AgO4Tc (space group I4_1/amd); HSE; calculated smallest valence-to-conduction band separation at the same k-point: 3.33 eV
Cl3P (space group Pnma); r2SCAN+D4; calculated smallest valence-to-conduction band separation at the same k-point: 4.05 eV
CeLa2O5 (space group Pnma); HSE; calculated smallest valence-to-conduction band separation at the same k-point: 3.63 eV
CoAsS (space group Pca21); r²SCAN; calculated smallest valence-to-conduction band separation at the same k-point: 1.41 eV
CaP3 (space group P-1); HSE; calculated smallest valence-to-conduction band separation at the same k-point: 0.30 eV
CClLaN2 (space group P2_1/m); r2SCAN+rVV10; calculated smallest valence-to-conduction band separation at the same k-point: 3.96 eV
CuNaNb2S4 (space group R3m); HSE; calculated smallest valence-to-conduction band separation at the same k-point: 1.00 eV
CrLiO4Tc (space group Cmc2_1); r2SCAN+U; calculated smallest valence-to-conduction band separation at the same k-point: 1.79 eV
BeCaF4 (space group I4_1/a); HSE; calculated smallest valence-to-conduction band separation at the same k-point: 10.49 eV
Fe3O6Ti (space group P1); r2SCAN+U; calculated smallest valence-to-conduction band separation at the same k-point: 0.86 eV
Ni5V2O8F4 (space group P-1); HSE; calculated smallest valence-to-conduction band separation at the same k-point: 4.18 eV
LiLuO2 (space group Pbca); HSE; calculated smallest valence-to-conduction band separation at the same k-point: 6.26 eV; crystallographic density Dx: 7.61 g/cm³; energy relative to competing phases: 30 meV per atom
CaHO2V (space group I4/mcm); HSE; calculated smallest valence-to-conduction band separation at the same k-point: 2.64 eV; crystallographic density Dx: 3.89 g/cm³
CdCl2P4Si4 (space group P-3m1); r2SCAN+rVV10; calculated smallest valence-to-conduction band separation at the same k-point: 2.02 eV
Ag2CaO4Ti (space group Pnnm); GGA-PBE; calculated smallest valence-to-conduction band separation at the same k-point: 1.77 eV
Ce3N4 (space group R-3m); HSE; calculated smallest valence-to-conduction band separation at the same k-point: 2.30 eV
BiClMgO2 (space group P2_1/m); HSE; calculated smallest valence-to-conduction band separation at the same k-point: 5.15 eV
beta-MnS (space group F-43m); HSE; calculated smallest valence-to-conduction band separation at the same k-point: 3.39 eV
CrCsO6SrU (space group F-43m); HSE; calculated smallest valence-to-conduction band separation at the same k-point: 3.29 eV; crystallographic density Dx: 7.22 g/cm³
Na2OSr2Te2 (space group I4/mmm); HSE; calculated smallest valence-to-conduction band separation at the same k-point: 2.91 eV
LiBe(SO4)F (space group C2221); HSE; calculated smallest valence-to-conduction band separation at the same k-point: 8.66 eV; crystallographic density Dx: 2.30 g/cm³; energy relative to competing phases: 24 meV per atom
AuKTe2 (space group P2/c); HSEsol; calculated smallest valence-to-conduction band separation at the same k-point: 0.72 eV; crystallographic density Dx: 5.49 g/cm³; energy relative to competing phases: 61 meV per atom
O5PbSiTi (space group C2/c); HSE; calculated smallest valence-to-conduction band separation at the same k-point: 3.25 eV
Li2Fe3VO8 (space group Imm2); HSE; calculated smallest valence-to-conduction band separation at the same k-point: 3.20 eV; crystallographic density Dx: 4.21 g/cm³; energy relative to competing phases: 64 meV per atom
RbMn2AsS (space group I4mm); HSE; calculated smallest valence-to-conduction band separation at the same k-point: 1.79 eV
Be3Cu2Se4 (space group P-4m2); HSE; calculated smallest valence-to-conduction band separation at the same k-point: 2.63 eV
LaLiS2 (space group Pna2_1); HSE; calculated smallest valence-to-conduction band separation at the same k-point: 3.12 eV
CuAl2PN4 (space group I-42m); HSEsol; calculated smallest valence-to-conduction band separation at the same k-point: 4.06 eV; crystallographic density Dx: 4.34 g/cm³
O6V2W (space group P4_2/mnm); r2SCAN+rVV10; calculated smallest valence-to-conduction band separation at the same k-point: 0.21 eV
AcInMg2Se5 (space group Cmc2_1); r2SCAN+rVV10; calculated smallest valence-to-conduction band separation at the same k-point: 1.59 eV
RbKCoO3 (space group Cmcm); r2SCAN+U; calculated smallest valence-to-conduction band separation at the same k-point: 0.96 eV
Ba4CoO12Re2 (space group R-3m); r²SCAN; calculated smallest valence-to-conduction band separation at the same k-point: 1.00 eV